{"compound": "Ag2Au2Ga", "space_group": "Cmcm", "method": "DFT (r2SCAN)", "shortest Au–Ga distance [angstrom]": 2.56, "shortest Ag–Ga distance [angstrom]": 2.67, "nearest-neighbour spacing d(Ag–Ag) [angstrom]": 2.82}
{"compound": "SiTe2", "space_group": "P21/c", "method": "r²SCAN+rVV10", "shortest Si–Te distance [angstrom]": 2.52}